Relaxed structures from a DFT study of Ga on Ge's site at the 90° Shockley partial in Ge (Fd-3m)

They can include metastable forms and reference structures, such as a clean host or a free molecule. Learned potentials proposed many of the starting structures, and made any amorphous part.

The defect in the dipole's cell (GaGe575), relaxed in r2SCAN:
576
Lattice="19.6666 -19.7399 -0.006 21.9507 19.7399 -0.0039 0 0 16.0607" pbc="T T T"
Ge 24.108 -13.56 0.038
Ge 17.201 -13.546 0.036
Ge 19.51 -12.73 0.031
Ge 26.376 -12.69 0.029
Ge 12.461 -10.272 0.027
Ge 10.128 -6.038 0.047
Ge 32.121 3.542 0.039
Ge 32.094 6.062 0.033
Ge 34.424 6.966 0.036
Ge 27.423 9.443 0.004
Ge 22.748 10.275 0
Ge 29.757 10.294 0.027
Ge 15.829 12.707 0.016
Ge 22.709 12.74 0.033
Ge 18.104 13.561 0.022
Ge 25.021 13.561 0.044
Ge 21.938 -16.857 0.091
Ge 17.314 -16.008 0.068
Ge 7.797 -6.944 0.051
Ge 10.113 -3.517 0.07
Ge 33.199 -3.036 0.054
Ge 5.271 -2.872 0.108
Ge 39.686 -0.412 0.128
Ge 37.368 0.436 0.148
Ge 36.965 2.892 0.068
Ge 9.042 3.029 0.115
Ge 4.542 3.726 0.097
Ge 18.003 16.013 0.066
Ge 24.915 16.024 0.084
Ge 20.277 16.858 0.077
Ge 2.581 0.419 0.185
Ge 4.934 -0.412 0.26
Ge 32.81 -0.651 0.421
Ge 9.482 0.65 0.548
Ge 30.51 -0.586 1.433
Ge 11.857 0.667 1.496
Ge 29.904 -2.946 1.835
Ge 16.447 -0.411 1.768
Ge 18.808 0.412 1.841
Ge 29.777 -10.223 1.937
Ge 32.07 -7.054 1.934
Ge 20.665 -6.163 1.949
Ge 27.534 -6.159 1.931
Ge 20.777 -3.697 1.915
Ge 27.592 -3.714 1.92
Ge 13.726 -3.625 1.9
Ge 16.127 -2.861 1.898
Ge 23.114 -2.869 1.921
Ge 23.553 -0.428 1.94
Ge 19.111 2.866 1.899
Ge 12.309 3.047 1.864
Ge 21.449 3.7 1.92
Ge 14.621 3.759 1.88
Ge 14.68 6.2 1.92
Ge 16.981 7.001 1.946
Ge 10.124 7.102 1.937
Ge 12.427 10.264 1.943
Ge 13.701 -13.556 2.049
Ge 20.667 -13.561 2.048
Ge 16.019 -12.727 2.037
Ge 22.961 -12.733 2.04
Ge 15.982 -10.255 2.005
Ge 22.92 -10.276 1.997
Ge 11.297 -9.409 2.036
Ge 18.308 -9.447 1.994
Ge 25.213 -9.432 1.984
Ge 18.336 -6.981 1.954
Ge 25.233 -6.985 1.953
Ge 11.304 -6.904 2.041
Ge 34.354 -6.229 2.024
Ge 13.662 -6.109 1.957
Ge 26.016 0.346 2.016
Ge 26.18 2.825 1.975
Ge 28.584 3.604 1.953
Ge 28.584 6.099 1.974
Ge 21.554 6.164 1.954
Ge 7.853 6.255 2.048
Ge 30.932 6.94 2.033
Ge 23.888 6.982 1.97
Ge 16.998 9.448 1.981
Ge 30.929 9.443 2.032
Ge 23.914 9.451 2.002
Ge 19.292 10.282 1.995
Ge 26.243 10.273 2.01
Ge 19.249 12.74 2.031
Ge 26.212 12.748 2.046
Ge 21.544 13.566 2.045
Ge 18.483 -16.846 2.092
Ge 20.776 -16.02 2.092
Ge 6.585 -6.148 2.065
Ge 34.281 -3.798 2.084
Ge 6.502 -3.672 2.103
Ge 36.523 -2.892 2.07
Ge 8.821 -2.769 2.117
Ge 33.446 2.807 2.06
Ge 5.69 2.894 2.116
Ge 35.743 3.712 2.061
Ge 7.913 3.823 2.111
Ge 21.434 16.026 2.085
Ge 23.727 16.854 2.1
Ge 1.47 -0.42 2.19
Ge 36.315 -0.422 2.16
Ge 40.741 0.426 2.166
Ge 6.046 0.441 2.292
Ge 34.019 0.375 2.258
Ge 8.425 -0.327 2.485
Ge 12.928 -0.312 3.575
Ga 30.584 0.427 3.661
Ge 19.927 -0.421 3.849
Ge 15.327 0.426 3.752
Ge 28.633 -9.437 3.945
Ge 28.627 -7.016 3.938
Ge 30.927 -6.244 3.925
Ge 24.142 -3.768 3.936
Ge 30.901 -3.822 3.891
Ge 17.28 -3.69 3.912
Ge 19.637 -2.875 3.916
Ge 12.555 -2.761 3.9
Ge 22.281 0.416 3.867
Ge 29.888 2.786 3.906
Ge 15.675 2.874 3.878
Ge 22.587 2.872 3.923
Ge 17.995 3.695 3.907
Ge 24.955 3.685 3.934
Ge 11.261 3.932 3.896
Ge 18.098 6.156 3.948
Ge 11.264 6.334 3.933
Ge 13.578 7.044 3.93
Ge 13.574 9.466 3.946
Ge 19.496 -12.746 4.05
Ge 26.377 -12.69 4.044
Ge 19.452 -10.286 4.009
Ge 26.341 -10.255 3.997
Ge 12.485 -10.236 4.043
Ge 21.76 -9.473 4
Ge 14.815 -9.42 4.01
Ge 21.775 -7.019 3.964
Ge 14.833 -6.944 3.97
Ge 17.182 -6.155 3.957
Ge 24.077 -6.208 3.961
Ge 26.437 -2.998 3.952
Ge 32.205 3.666 4.045
Ge 32.159 6.141 4.042
Ge 25.048 6.156 3.971
Ge 20.41 6.988 3.963
Ge 27.401 6.962 3.969
Ge 27.422 9.449 4.011
Ge 20.437 9.452 3.998
Ge 15.866 10.273 3.991
Ge 22.75 10.275 4.011
Ge 29.759 10.291 4.042
Ge 15.826 12.71 4.031
Ge 22.711 12.74 4.047
Ge 18.098 13.57 4.042
Ge 21.939 -16.856 4.109
Ge 17.292 -16.021 4.092
Ge 17.186 -13.559 4.056
Ge 24.108 -13.56 4.054
Ge 7.799 -6.945 4.067
Ge 10.13 -6.039 4.063
Ge 10.116 -3.518 4.085
Ge 5.273 -2.872 4.125
Ge 33.121 -2.898 4.052
Ge 36.935 2.885 4.094
Ge 9.042 3.028 4.13
Ge 4.544 3.726 4.113
Ge 34.466 7.02 4.05
Ge 25.023 13.562 4.058
Ge 17.995 16.026 4.083
Ge 24.917 16.025 4.1
Ge 20.27 16.864 4.1
Ge 26.914 -0.627 4.177
Ge 32.816 -0.446 4.201
Ge 39.627 -0.411 4.187
Ge 2.584 0.42 4.205
Ge 37.274 0.42 4.225
Ge 4.938 -0.411 4.277
Ge 9.487 0.65 4.563
Ge 29.205 -0.638 5.307
Ge 11.864 0.667 5.509
Ge 29.729 -2.992 5.846
Ge 16.447 -0.412 5.785
Ge 32.069 -7.062 5.924
Ge 27.502 -3.885 5.943
Ge 20.745 -3.712 5.938
Ge 13.726 -3.627 5.917
Ge 16.127 -2.862 5.914
Ge 23.067 -2.883 5.94
Ge 23.279 -0.421 5.916
Ge 18.808 0.41 5.856
Ge 25.586 0.395 5.933
Ge 26.094 2.831 5.93
Ge 19.108 2.863 5.913
Ge 12.312 3.048 5.878
Ge 28.536 3.597 5.863
Ge 21.444 3.699 5.929
Ge 14.624 3.757 5.893
Ge 14.681 6.199 5.933
Ge 12.427 10.257 5.947
Ge 15.972 -10.266 6.024
Ge 22.898 -10.302 6.014
Ge 29.775 -10.221 5.952
Ge 18.298 -9.457 6.013
Ge 25.187 -9.476 6.005
Ge 18.323 -6.991 5.973
Ge 25.181 -7.045 5.975
Ge 27.48 -6.287 5.963
Ge 20.648 -6.175 5.968
Ge 34.334 -6.198 6.016
Ge 13.66 -6.111 5.974
Ge 34.254 -3.752 6.042
Ge 28.563 6.092 5.958
Ge 21.554 6.164 5.967
Ge 30.919 6.923 6.037
Ge 16.983 6.999 5.958
Ge 23.887 6.985 5.979
Ge 10.124 7.103 5.952
Ge 16.999 9.447 5.992
Ge 23.914 9.453 6.014
Ge 19.293 10.283 6.007
Ge 26.243 10.273 6.022
Ge 19.249 12.741 6.044
Ge 18.478 -16.851 6.109
Ge 20.77 -16.027 6.108
Ge 13.682 -13.571 6.07
Ge 20.657 -13.572 6.065
Ge 22.95 -12.752 6.057
Ge 16.004 -12.74 6.061
Ge 11.292 -9.416 6.053
Ge 11.302 -6.908 6.059
Ge 6.587 -6.147 6.08
Ge 6.505 -3.672 6.119
Ge 36.5 -2.879 6.087
Ge 8.824 -2.768 6.132
Ge 33.394 2.818 6.093
Ge 5.691 2.895 6.132
Ge 35.715 3.693 6.097
Ge 7.915 3.824 6.127
Ge 7.853 6.256 6.064
Ge 30.923 9.432 6.051
Ge 26.214 12.748 6.06
Ge 21.545 13.565 6.059
Ge 21.433 16.025 6.1
Ge 23.727 16.853 6.115
Ge 1.471 -0.421 6.206
Ge 36.093 -0.43 6.23
Ge 40.741 0.424 6.187
Ge 6.051 0.442 6.308
Ge 33.685 0.35 6.324
Ge 8.431 -0.325 6.5
Ge 12.932 -0.31 7.592
Ge 28.966 0.319 7.588
Ge 15.33 0.427 7.771
Ge 30.917 -6.279 7.907
Ge 30.885 -3.861 7.855
Ge 17.263 -3.702 7.935
Ge 19.617 -2.882 7.942
Ge 26.476 -2.896 7.922
Ge 12.557 -2.759 7.916
Ge 19.88 -0.424 7.897
Ge 26.655 -0.427 7.94
Ge 22.211 0.423 7.929
Ge 29.596 2.739 7.908
Ge 15.676 2.874 7.894
Ge 22.571 2.874 7.94
Ge 17.996 3.694 7.923
Ge 24.943 3.691 7.938
Ge 11.265 3.933 7.911
Ge 11.267 6.335 7.947
Ge 13.581 7.045 7.943
Ge 19.456 -10.28 8.027
Ge 26.337 -10.267 8.016
Ge 14.789 -9.452 8.027
Ge 21.765 -9.46 8.017
Ge 28.633 -9.464 7.974
Ge 28.623 -7.052 7.965
Ge 14.815 -6.967 7.988
Ge 21.783 -7.001 7.982
Ge 17.166 -6.17 7.976
Ge 24.088 -6.172 7.976
Ge 24.173 -3.715 7.952
Ge 18.099 6.155 7.961
Ge 25.043 6.161 7.983
Ge 20.411 6.988 7.977
Ge 27.399 6.958 7.973
Ge 27.421 9.446 8.022
Ge 13.574 9.468 7.955
Ge 20.438 9.451 8.011
Ge 15.864 10.284 7.994
Ge 22.75 10.274 8.025
Ge 15.818 12.726 8.024
Ge 21.938 -16.86 8.124
Ge 17.291 -16.022 8.11
Ge 17.186 -13.559 8.073
Ge 24.106 -13.565 8.071
Ge 19.497 -12.743 8.067
Ge 26.374 -12.699 8.062
Ge 12.45 -10.286 8.06
Ge 7.799 -6.946 8.082
Ge 10.13 -6.039 8.079
Ge 10.118 -3.517 8.101
Ge 33.127 -2.986 8.075
Ge 5.274 -2.872 8.139
Ge 36.935 2.883 8.111
Ge 9.046 3.029 8.146
Ge 32.064 3.507 8.068
Ge 4.542 3.722 8.129
Ge 32.066 6.037 8.062
Ge 34.402 6.947 8.068
Ge 29.757 10.29 8.057
Ge 22.712 12.739 8.061
Ge 18.095 13.571 8.052
Ge 25.024 13.561 8.072
Ge 17.986 16.026 8.093
Ge 24.918 16.024 8.114
Ge 20.262 16.861 8.11
Ge 39.598 -0.416 8.182
Ge 2.586 0.418 8.219
Ge 37.229 0.414 8.216
Ge 4.94 -0.411 8.291
Ge 32.641 -0.604 8.436
Ge 9.493 0.651 8.578
Ge 30.259 -0.65 9.401
Ge 11.87 0.669 9.527
Ge 16.431 -0.412 9.816
Ge 32.066 -7.062 9.928
Ge 27.562 -3.753 9.925
Ge 13.721 -3.629 9.935
Ge 29.869 -3.025 9.875
Ge 16.12 -2.863 9.936
Ge 23.313 -0.414 9.94
Ge 18.783 0.415 9.898
Ge 19.104 2.866 9.933
Ge 12.315 3.05 9.895
Ge 28.468 3.638 9.931
Ge 14.628 3.759 9.911
Ge 14.683 6.201 9.948
Ge 15.966 -10.273 10.039
Ge 22.915 -10.281 10.028
Ge 29.779 -10.236 9.974
Ge 18.294 -9.458 10.028
Ge 25.206 -9.442 10.018
Ge 18.322 -6.992 9.99
Ge 25.219 -6.998 9.983
Ge 20.649 -6.171 9.985
Ge 27.518 -6.192 9.959
Ge 34.344 -6.232 10.036
Ge 13.656 -6.115 9.991
Ge 20.75 -3.709 9.955
Ge 23.075 -2.872 9.956
Ge 25.636 0.427 9.954
Ge 26.06 2.867 9.963
Ge 21.441 3.703 9.952
Ge 28.542 6.121 9.99
Ge 21.552 6.167 9.985
Ge 16.985 7.001 9.97
Ge 23.885 6.986 9.996
Ge 10.128 7.092 9.972
Ge 16.998 9.45 9.999
Ge 23.913 9.453 10.03
Ge 12.426 10.256 9.956
Ge 19.294 10.28 10.022
Ge 26.243 10.271 10.035
Ge 18.482 -16.85 10.121
Ge 20.774 -16.022 10.122
Ge 13.668 -13.587 10.083
Ge 20.664 -13.564 10.079
Ge 15.993 -12.747 10.073
Ge 22.958 -12.737 10.071
Ge 11.286 -9.424 10.069
Ge 11.299 -6.914 10.074
Ge 6.587 -6.148 10.094
Ge 34.267 -3.798 10.072
Ge 6.506 -3.673 10.133
Ge 36.501 -2.886 10.101
Ge 8.825 -2.768 10.147
Ge 33.375 2.78 10.106
Ge 5.693 2.893 10.146
Ge 35.698 3.678 10.104
Ge 7.915 3.822 10.141
Ge 7.855 6.252 10.08
Ge 30.903 6.916 10.061
Ge 30.919 9.427 10.066
Ge 19.248 12.739 10.055
Ge 26.214 12.746 10.073
Ge 21.545 13.562 10.073
Ge 21.431 16.022 10.111
Ge 23.725 16.85 10.126
Ge 1.462 -0.424 10.211
Ge 40.727 0.422 10.183
Ge 36.127 -0.432 10.254
Ge 6.056 0.441 10.32
Ge 33.733 0.327 10.393
Ge 8.433 -0.325 10.512
Ge 29.262 0.324 11.547
Ge 12.93 -0.311 11.616
Ge 15.328 0.429 11.804
Ge 30.939 -6.312 11.94
Ge 30.94 -3.91 11.9
Ge 26.529 -2.868 11.934
Ge 12.554 -2.76 11.933
Ge 19.903 -0.42 11.917
Ge 26.868 -0.42 11.858
Ge 29.649 2.768 11.919
Ge 15.678 2.877 11.915
Ge 18 3.697 11.947
Ge 11.263 3.929 11.928
Ge 19.463 -10.274 12.039
Ge 26.342 -10.258 12.028
Ge 14.792 -9.448 12.042
Ge 21.774 -9.449 12.03
Ge 28.631 -9.444 11.979
Ge 14.819 -6.964 12.004
Ge 21.801 -6.988 11.994
Ge 28.627 -7.026 11.966
Ge 17.17 -6.166 11.992
Ge 24.111 -6.152 11.986
Ge 17.27 -3.698 11.952
Ge 24.211 -3.693 11.957
Ge 19.627 -2.877 11.959
Ge 22.245 0.426 11.954
Ge 22.568 2.879 11.966
Ge 24.929 3.705 11.979
Ge 18.099 6.159 11.98
Ge 25.035 6.171 12.009
Ge 11.267 6.33 11.967
Ge 13.578 7.046 11.957
Ge 20.414 6.985 12
Ge 27.387 6.973 12.005
Ge 20.438 9.448 12.029
Ge 13.573 9.469 11.969
Ge 27.415 9.456 12.044
Ge 15.869 10.266 12.011
Ge 22.753 10.267 12.046
Ge 15.829 12.7 12.043
Ge 21.943 -16.857 12.134
Ge 17.292 -16.019 12.118
Ge 17.187 -13.557 12.084
Ge 24.11 -13.56 12.084
Ge 19.499 -12.737 12.079
Ge 26.377 -12.692 12.075
Ge 12.454 -10.282 12.075
Ge 7.797 -6.947 12.098
Ge 10.128 -6.041 12.094
Ge 10.115 -3.518 12.117
Ge 33.167 -3.019 12.111
Ge 36.936 2.879 12.12
Ge 32.094 3.525 12.086
Ge 4.546 3.726 12.141
Ge 32.079 6.048 12.079
Ge 34.41 6.954 12.083
Ge 29.754 10.29 12.073
Ge 22.712 12.733 12.077
Ge 18.099 13.566 12.066
Ge 25.024 13.556 12.087
Ge 17.993 16.021 12.106
Ge 24.917 16.019 12.126
Ge 20.267 16.86 12.122
Ge 5.273 -2.874 12.151
Ge 39.621 -0.414 12.196
Ge 2.594 0.42 12.218
Ge 37.263 0.414 12.235
Ge 9.043 3.028 12.161
Ge 4.943 -0.413 12.297
Ge 32.724 -0.636 12.499
Ge 9.483 0.651 12.595
Ge 30.354 -0.644 13.476
Ge 11.856 0.667 13.543
Ge 16.456 -0.412 13.84
Ge 27.596 -3.741 13.943
Ge 13.724 -3.627 13.95
Ge 29.909 -3.022 13.892
Ge 23.427 -0.409 13.93
Ge 18.823 0.412 13.928
Ge 25.798 0.416 13.922
Ge 12.311 3.047 13.911
Ge 28.5 3.642 13.948
Ge 14.622 3.764 13.926
Ge 22.922 -10.274 14.041
Ge 29.775 -10.223 13.985
Ge 18.303 -9.451 14.041
Ge 25.213 -9.433 14.03
Ge 32.08 -7.079 13.963
Ge 18.334 -6.985 14.003
Ge 25.232 -6.987 13.996
Ge 20.664 -6.162 13.997
Ge 27.533 -6.181 13.973
Ge 13.659 -6.112 14.005
Ge 20.775 -3.699 13.964
Ge 16.125 -2.861 13.952
Ge 23.11 -2.86 13.964
Ge 19.115 2.866 13.958
Ge 26.1 2.868 13.973
Ge 21.456 3.695 13.988
Ge 28.556 6.125 14.003
Ge 14.679 6.207 13.965
Ge 21.556 6.161 14.01
Ge 16.982 7.002 13.99
Ge 23.891 6.975 14.033
Ge 10.123 7.102 13.985
Ge 16.997 9.449 14.022
Ge 12.431 10.245 13.98
Ge 19.293 10.28 14.037
Ge 18.493 -16.845 14.129
Ge 20.782 -16.016 14.132
Ge 13.679 -13.58 14.097
Ge 20.67 -13.558 14.09
Ge 16.003 -12.74 14.086
Ge 22.963 -12.731 14.084
Ge 15.974 -10.267 14.052
Ge 11.29 -9.418 14.083
Ge 11.301 -6.91 14.088
Ge 34.361 -6.256 14.053
Ge 6.584 -6.148 14.11
Ge 34.305 -3.831 14.099
Ge 6.501 -3.673 14.148
Ge 36.525 -2.891 14.121
Ge 33.399 2.78 14.125
Ge 35.715 3.685 14.117
Ge 7.853 6.254 14.095
Ge 30.914 6.925 14.077
Ge 23.915 9.446 14.056
Ge 30.923 9.433 14.081
Ge 26.242 10.269 14.062
Ge 19.25 12.736 14.07
Ge 26.211 12.745 14.094
Ge 21.546 13.561 14.086
Ge 21.435 16.02 14.124
Ge 23.728 16.85 14.139
Ge 8.82 -2.769 14.162
Ge 1.49 -0.422 14.215
Ge 40.773 0.43 14.181
Ge 5.689 2.894 14.161
Ge 7.912 3.823 14.157
Ge 36.183 -0.431 14.271
Ge 6.044 0.44 14.336
Ge 33.809 0.332 14.423
Ge 8.423 -0.327 14.529
Ge 12.922 -0.312 15.624
Ge 29.353 0.332 15.597
Ge 15.317 0.43 15.804
Ge 30.952 -3.896 15.934
Ge 12.552 -2.761 15.946
Ge 19.985 -0.422 15.936
Ge 26.962 -0.423 15.9
Ge 29.684 2.781 15.938
Ge 15.672 2.877 15.926
Ge 11.261 3.932 15.942
Ge 26.342 -10.256 16.042
Ge 21.781 -9.444 16.044
Ge 28.631 -9.437 15.996
Ge 14.825 -6.958 16.016
Ge 21.81 -6.983 16.008
Ge 28.63 -7.017 15.987
Ge 30.943 -6.301 15.961
Ge 17.177 -6.161 16.003
Ge 24.12 -6.146 16
Ge 17.282 -3.694 15.961
Ge 24.228 -3.686 15.972
Ge 19.644 -2.873 15.967
Ge 26.551 -2.864 15.952
Ge 22.376 0.403 15.985
Ge 22.612 2.864 15.992
Ge 17.993 3.699 15.958
Ge 24.988 3.657 16.024
Ge 25.06 6.138 16.037
Ge 18.095 6.16 15.995
Ge 11.265 6.334 15.979
Ge 13.577 7.048 15.979
Ge 20.408 6.991 16.013
Ge 27.41 6.953 16.034
Ge 13.573 9.471 15.997
Ge 20.435 9.453 16.045
Ge 15.868 10.271 16.036
Ge 19.47 -10.268 16.053
Ge 14.799 -9.441 16.055
